Calculated properties

With PET-MAD-S 1.6 (machine-learned potential), we obtain for the (311) surface of VRh3 (Pm-3m) (5.7 Å film) a surface formation energy of 2.91 J/m².

Calculations on a monoclinic ScHf2Zn9(100) slab (#12) (12.5 Å film) with HSE06 (remark: doubtful: it includes the strain energy of another functional's geometry) yield a surface formation energy of 1.47 J/m².

Calculations on a tetragonal Zr4NiCu(100) slab (#97) (6.5 Å film) with MACE-MPA-0 (machine-learned potential) yield a surface formation energy of 1.69 J/m².

Calculations on a monoclinic K2CdSbH(010) slab (#11) (9.6 Å film) with rMS-RPBEl (remark: doubtful: it includes the strain energy of another functional's geometry) yield a surface formation energy of 0.24 J/m².